With HSE06-D3(BJ)//r2SCAN+rVV10, we obtain for the reaction O-InMe2* + OH → O-InMe(OH)* + Me (ligand's substitution by a radical; following O-H* + InMe3 → O-InMe2* + CH4; the grafted In is bonded to one O and one OH of the surface) on α-cristobalite SiO2(101) at a hydroxyl coverage of 4.9 nm⁻² (one OH per silanol Si) (slab area 1.63 nm² per cell) (remark: not checked against measurements; no saddle was found; the barrier from the intact adsorbed state is unknown) an overall barrier (largest rise from any state to a later one, desorption included) of 0.27 eV.
With r2SCAN+rVV10, we obtain for the ligand transfer F* + SiBr4 → Br* + SiFBr3, which hands Br to a top Hf atom (originally bonded to 5 F and 3 O) on fluorine-terminated m-HfO2(-111) with a F surface density of 18.3 nm⁻² (1.31 nm^2 surface supercell) (remark: this method missed its lab check on barriers; a higher saddle may lie on the way; a lower path may exist; the product has a lower form; the starting site has a lower form; the surface is metastable, as it has a lower form) an overall barrier (largest rise from any state to a later one, desorption included) of 1.57 eV.
Calculations on the ligand transfer F* + Si(CH3)3(NMe2) → NMe2* + SiF(CH3)3, which hands NMe2 to the added Al atom (originally bonded to 5 F) on defective α-AlF3(01-12) surface with one AlF3 added as an ad-unit (1.92 nm^2 surface supercell) with HSE06-D3(BJ)//r2SCAN+rVV10 (remark: r2SCAN+rVV10 missed its lab check on barriers; the product has a lower form) yield an overall barrier (largest rise from any state to a later one, desorption included) of 2.29 eV.
Calculations on outward C diffusion at the mixed Si/Ti-terminated (131) surface of C54-TiSi2 (lattice labelled with a < b < c, θ = 1.4 C atoms nm⁻², segregation from the preferred site no more than 2.15 Å deep to the preferred surface site) with BEEF-vdW on rescaled rev-vdW-DF2 geometries (remark: not checked against measurements; a host atom moved far off its site; a lower minimum on the inner side makes the barrier from there higher; the highest saddle may be that of a move along the surface; the saddle leads to a state with a displaced host atom) yield an overall barrier (without zero-point energy) of 0.31 eV.
Calculations on inward diffusion of O at the Si/Ti-terminated Ti5Si3(0001) surface (the most weakly bound atom of an adsorbed layer of 10.4 O atoms/nm² (5 per cell), with the others left on the surface, from its most stable site up to 2.15 Å deep to that 2.15 to 4.3 Å deep) with RPBE on rescaled rev-vdW-DF2 geometries (remark: not checked against measurements) yield an overall barrier (without zero-point energy) of 2.07 eV.
With r2SCAN+rVV10 on rescaled rev-vdW-DF2 geometries, we obtain for outward N diffusion at stepped Rh(211) (adsorbate density 9.9 N nm⁻² (7/cell), subsurface-to-surface path of the weakest-bound atom between its lowest-energy sites, initial depth up to 2.15 Å, remaining adsorbates on the surface) (remark: not checked against measurements; the slab may have a lower magnetic state; a whole plane shifted sideways, so it may depend on the slab's size) an overall barrier (without zero-point energy) of 0.81 eV.
With rev-vdW-DF2, we obtain for near-surface diffusion of atomic S into the Ru(10-10) slab (sulfur at 1.4 atoms/nm², surface-to-subsurface, from the lowest-energy surface site to the lowest-energy site 2.15–4.3 Å deep) (remark: not checked against measurements; the saddle leads to a state with a displaced host atom) an overall barrier (without zero-point energy) of 6.61 eV.
Calculations on the ligand transfer F* + TiBr4 → Br* + TiFBr3, which hands Br to a top Zr atom (originally bonded to 6 F) on (100) face of β-ZrF4 (1.54 nm^2 surface supercell) with rev-vdW-DF2//r2SCAN+rVV10 (remark: r2SCAN+rVV10 missed its lab check on barriers; a higher saddle may lie on the way; a more strongly bound state lies off this path; the saddle may be that of another motion) yield an overall barrier (largest rise from any state to a later one, desorption included) of 0.57 eV.
With RPBE//r2SCAN+rVV10, we obtain for the etch step *OH + *OH → *O + H2O(g) (H2O forming from OH and a neighbouring OH; once the site has reacted with 2 HF) on amorphous-phase Al2O3 with a clean, unfunctionalized surface (at a site with one O that starts bonded to H at 0.97, Al at 1.86 and Al at 1.87 Å, whose 0.97 Å bond breaks, 1.11 nm² cell) (remark: not checked against measurements; a higher saddle may lie on the way; includes a rearrangement after desorption; one patch of a glass that a learned potential made; the initial surface may have a lower form) an overall barrier (largest rise from any state to a later one, desorption included) of 1.71 eV.
Calculations on indiffusion of atomic hydrogen at the nickel/silicon-terminated NiSi(010) surface (b < a < c setting, least strongly bound atom of a 10.4 nm⁻² H adlayer (6/cell), the rest staying adsorbed, lowest-energy surface site → lowest-energy site ≤ 2.15 Å deep) with RPBE on rescaled rev-vdW-DF2 geometries (remark: not checked against measurements) yield an overall barrier (without zero-point energy) of 1.05 eV.
With BEEF-vdW on rescaled rev-vdW-DF2 geometries, we obtain for F migration (inward) at PtSi(011) (Si termination) (b < a < c setting, least strongly bound atom of a 5.1 nm⁻² F adlayer (4/cell), the rest staying adsorbed, lowest-energy surface site → lowest-energy site ≤ 2.37 Å deep) (remark: not checked against measurements; the saddle leads to a state with a displaced host atom) an overall barrier (without zero-point energy) of 4.47 eV.
With HSE06-D3(BJ)//r2SCAN+rVV10, we obtain for the reaction Ge-H* + SiH(NMe2)3 → Ge-SiH(NMe2)2* + HNMe2 (ligand exchange on a hydrogen-ended surface) on Ge(100)-(2×1) with H-Ge-Ge-H surface dimers (periodic surface cell, 1.28 nm²) (remark: not checked against measurements; includes a rearrangement after desorption) an overall barrier (largest rise from any state to a later one, desorption included) of 0.74 eV.